Simulation summary

Nb3TeBr7 in P3m1, trigonal / r2SCAN+rVV10 with independent particles and G0W0's gap (remark: on G0W0's gap) / limiting solar efficiency of a film 500 nm thick: 30.7 %